DFT results

crystal; symmetry; functional; result; experimental value
F1 La3 O8 Si2; C2/c, No. 15; r2SCAN shifted to the HSE06 gap; "refractive index in the long-wavelength limit 1.78; high-frequency dielectric constant 3.17; refractive index at 589 nm 1.80; zero-frequency electronic birefringence Δn(0) 0.030; birefringence Δn at 589 nm 0.032; νd 58"; -
Ag2 Br2 Cl1 Rb1; P21/m, No. 11; r2SCAN+rVV10 shifted to the HSE06 gap; "refractive index in the long-wavelength limit 1.89; high-frequency dielectric constant 3.59; refractive index at 589 nm 1.95; zero-frequency electronic birefringence Δn(0) 0.035; birefringence Δn at 589 nm 0.052; νd 18"; -
Br1 O2 Sb1 Sn1; Cmcm, No. 63; r2SCAN shifted to the HSE06 gap; "refractive index in the long-wavelength limit 2.46; high-frequency dielectric constant 6.03; refractive index at 589 nm 2.61; zero-frequency electronic birefringence Δn(0) 0.142; birefringence Δn at 589 nm 0.152; direct absorption edge (α = 1 μm⁻¹) 2.77 eV"; -
K1 O12 Pu3 Rb2; R-3m, No. 166; r2SCAN shifted to the HSE06 gap; "refractive index in the long-wavelength limit 2.15; high-frequency dielectric constant 4.62; refractive index at 589 nm 2.33; zero-frequency electronic birefringence Δn(0) 0.190; birefringence Δn at 589 nm 0.361; direct absorption edge (α = 1 μm⁻¹) 2.91 eV"; -
C9H16B9CoP2; P-1, No. 2; r2SCAN+rVV10 shifted to the HSE06 gap; "refractive index in the long-wavelength limit 2.02; high-frequency dielectric constant 4.07; refractive index at 589 nm 2.10; zero-frequency electronic birefringence Δn(0) 0.166; birefringence Δn at 589 nm 0.238; νd 14"; -
Bi1 Br6 In1 K2; R3, No. 146; r2SCAN shifted to the HSE06 gap + SOC; "refractive index in the long-wavelength limit 2.22; high-frequency dielectric constant 4.94; refractive index at 589 nm 2.46; zero-frequency electronic birefringence Δn(0) 0.009; birefringence Δn at 589 nm 0.105; direct absorption edge (α = 1 μm⁻¹) 1.27 eV"; -
NaNi(SO4)F·2H2O; P21/m, No. 11; r2SCAN+U shifted to the HSE06 gap; "refractive index in the long-wavelength limit 1.56; high-frequency dielectric constant 2.42; refractive index at 589 nm 1.57; zero-frequency electronic birefringence Δn(0) 0.017; birefringence Δn at 589 nm 0.018; νd 76"; -
GeO; I4/m; r2SCAN+rVV10 shifted to the HSE06 gap; "refractive index in the long-wavelength limit 2.27; high-frequency dielectric constant 5.14; refractive index at 589 nm 2.45; zero-frequency electronic birefringence Δn(0) 0.200; birefringence Δn at 589 nm 0.222; direct absorption edge (α = 1 μm⁻¹) 2.52 eV"; GeO (amorphous): refractive index = 1.78
C24H30O18P6Tb2; P-1, No. 2; r2SCAN+rVV10 shifted to the HSE06 gap; "refractive index in the long-wavelength limit 1.70; high-frequency dielectric constant 2.88; refractive index at 589 nm 1.73; zero-frequency electronic birefringence Δn(0) 0.179; birefringence Δn at 589 nm 0.202; νd 32"; -
Cd3 S1 Te2; P3m1, No. 156; r2SCAN+rVV10 shifted to the HSE06 gap; "refractive index in the long-wavelength limit 2.61; high-frequency dielectric constant 6.79; refractive index at 589 nm 2.76; zero-frequency electronic birefringence Δn(0) 0.023; birefringence Δn at 589 nm 0.105; direct absorption edge (α = 1 μm⁻¹) 1.06 eV"; -
Ca2 S4 Sn1; Pbam, No. 55; r2SCAN shifted to the HSE06 gap; "refractive index in the long-wavelength limit 2.44; high-frequency dielectric constant 5.93; refractive index at 589 nm 2.67; zero-frequency electronic birefringence Δn(0) 0.064; birefringence Δn at 589 nm 0.183; direct absorption edge (α = 1 μm⁻¹) 2.22 eV"; -
F4 Na2 O2 W1; Pbcn, No. 60; r2SCAN shifted to the HSE06 gap; "refractive index in the long-wavelength limit 1.60; high-frequency dielectric constant 2.56; refractive index at 589 nm 1.62; zero-frequency electronic birefringence Δn(0) 0.090; birefringence Δn at 589 nm 0.099; νd 42"; -
K2Ge3Cl8; C2/m; r2SCAN+rVV10 shifted to the HSE06 gap; "refractive index in the long-wavelength limit 1.94; high-frequency dielectric constant 3.75; refractive index at 589 nm 2.00; zero-frequency electronic birefringence Δn(0) 0.038; birefringence Δn at 589 nm 0.045; νd 19"; -
Ag(HF2)2; Fddd; r2SCAN+rVV10 shifted to the HSE06 gap; "refractive index in the long-wavelength limit 1.66; high-frequency dielectric constant 2.76; refractive index at 589 nm 1.75; zero-frequency electronic birefringence Δn(0) 0.477; birefringence Δn at 589 nm 0.644; direct absorption edge (α = 1 μm⁻¹) 3.17 eV"; -
half-Heusler NbRhSn; -; r2SCAN shifted to the HSE06 gap; "refractive index in the long-wavelength limit 4.43; high-frequency dielectric constant 19.6; refractive index at 589 nm 6.33; direct absorption edge (α = 1 μm⁻¹) 1.55 eV; calculated absorption onset energy minus bandgap 0.24 eV; direct absorption edge (α = 10 μm⁻¹) 1.90 eV"; -
F8 Te1 Zn2; C2/m, No. 12; r2SCAN shifted to the HSE06 gap; "refractive index in the long-wavelength limit 1.69; high-frequency dielectric constant 2.85; refractive index at 589 nm 1.72; zero-frequency electronic birefringence Δn(0) 0.045; birefringence Δn at 589 nm 0.039; νd 28"; -
Ba3CaPu2O9; P-3m1; r2SCAN shifted to the HSE06 gap; "refractive index in the long-wavelength limit 2.03; high-frequency dielectric constant 4.13; refractive index at 589 nm 2.08; zero-frequency electronic birefringence Δn(0) 0.026; birefringence Δn at 589 nm 0.029; νd 25"; -
Ag1 Se3 Th1 Tl1; Cmcm, No. 63; r2SCAN+rVV10 shifted to the HSE06 gap; "refractive index in the long-wavelength limit 2.81; high-frequency dielectric constant 7.91; refractive index at 589 nm 3.13; zero-frequency electronic birefringence Δn(0) 0.118; birefringence Δn at 589 nm 0.149; direct absorption edge (α = 1 μm⁻¹) 2.66 eV"; -
K4W2O6S2·3H2O; C2/c, No. 15; r2SCAN shifted to the HSE06 gap; "refractive index in the long-wavelength limit 1.73; high-frequency dielectric constant 3.01; refractive index at 589 nm 1.77; zero-frequency electronic birefringence Δn(0) 0.080; birefringence Δn at 589 nm 0.097; νd 27"; -
C16H22N10O10; P-1, No. 2; r2SCAN+rVV10 shifted to the HSE06 gap; "refractive index in the long-wavelength limit 1.76; high-frequency dielectric constant 3.10; refractive index at 589 nm 1.81; zero-frequency electronic birefringence Δn(0) 0.323; birefringence Δn at 589 nm 0.371; νd 22"; -
Rb2PbNp2Se6; C2/m; r2SCAN+rVV10 shifted to the HSE06 gap; "refractive index in the long-wavelength limit 2.40; high-frequency dielectric constant 5.77; refractive index at 589 nm 2.65; zero-frequency electronic birefringence Δn(0) 0.288; birefringence Δn at 589 nm 0.679; direct absorption edge (α = 1 μm⁻¹) 2.00 eV"; -
KIrCl6; C2/c; r2SCAN+rVV10 shifted to the HSE06 gap; "refractive index in the long-wavelength limit 2.51; high-frequency dielectric constant 6.28; refractive index at 589 nm 1.92; zero-frequency electronic birefringence Δn(0) 0.428; birefringence Δn at 589 nm 0.866; direct absorption edge (α = 1 μm⁻¹) 1.22 eV"; -
F6 Fr2 K1 Sc1; Fm-3m, No. 225; r2SCAN shifted to the HSE06 gap; "refractive index in the long-wavelength limit 1.54; high-frequency dielectric constant 2.37; refractive index at 589 nm 1.55; νd 81; direct absorption edge (α = 1 μm⁻¹) 8.75 eV; calculated absorption onset energy minus bandgap 0.12 eV"; -
F6 Sr1 V1; P-1, No. 2; r2SCAN+U shifted to the HSE06 gap; "refractive index in the long-wavelength limit 1.61; high-frequency dielectric constant 2.60; refractive index at 589 nm 1.63; zero-frequency electronic birefringence Δn(0) 0.060; birefringence Δn at 589 nm 0.064; νd 42"; -
Be1 Br4 Cs1 Li1; P21/m, No. 11; r2SCAN+rVV10 shifted to the HSE06 gap; "refractive index in the long-wavelength limit 1.77; high-frequency dielectric constant 3.13; refractive index at 589 nm 1.80; zero-frequency electronic birefringence Δn(0) 0.008; birefringence Δn at 589 nm 0.008; νd 40"; -
C22H12Cl2; P21/c, No. 14; r2SCAN+rVV10 shifted to the HSE06 gap; "refractive index in the long-wavelength limit 2.27; high-frequency dielectric constant 5.17; refractive index at 589 nm 2.24; zero-frequency electronic birefringence Δn(0) 0.229; birefringence Δn at 589 nm 1.162; direct absorption edge (α = 1 μm⁻¹) 1.06 eV"; -
Tl3Cu3Ta2S8; C2; r2SCAN+rVV10 shifted to the HSE06 gap; "refractive index in the long-wavelength limit 2.56; high-frequency dielectric constant 6.57; refractive index at 589 nm 2.76; zero-frequency electronic birefringence Δn(0) 0.113; birefringence Δn at 589 nm 0.141; νd 9.4"; -
AgPdPtO4; Imma; r2SCAN shifted to the HSE06 gap; "refractive index in the long-wavelength limit 2.89; high-frequency dielectric constant 8.35; refractive index at 589 nm 4.01; zero-frequency electronic birefringence Δn(0) 0.210; birefringence Δn at 589 nm 1.136; direct absorption edge (α = 1 μm⁻¹) 2.00 eV"; -
Br6 K1 Na2 Tl3; C2/m, No. 12; r2SCAN+rVV10 shifted to the HSE06 gap; "refractive index in the long-wavelength limit 1.95; high-frequency dielectric constant 3.78; refractive index at 589 nm 2.01; zero-frequency electronic birefringence Δn(0) 0.046; birefringence Δn at 589 nm 0.055; νd 20"; -
Au1 Na5 O2 Se1; P4/mmm, No. 123; r2SCAN shifted to the HSE06 gap; "refractive index in the long-wavelength limit 1.85; high-frequency dielectric constant 3.41; refractive index at 589 nm 1.92; zero-frequency electronic birefringence Δn(0) 0.107; birefringence Δn at 589 nm 0.122; νd 16"; -
RbCaErBr6; P-31c; r2SCAN+rVV10 shifted to the HSE06 gap; "refractive index in the long-wavelength limit 1.72; high-frequency dielectric constant 2.95; refractive index at 589 nm 1.75; zero-frequency electronic birefringence Δn(0) 0.008; birefringence Δn at 589 nm 0.008; νd 34"; -
Fe1 Mg2 Na3 O6; C2/m, No. 12; r2SCAN+U shifted to the HSE06 gap; "refractive index in the long-wavelength limit 2.19; high-frequency dielectric constant 4.79; refractive index at 589 nm 2.45; zero-frequency electronic birefringence Δn(0) 0.187; birefringence Δn at 589 nm 0.294; direct absorption edge (α = 1 μm⁻¹) 2.79 eV"; -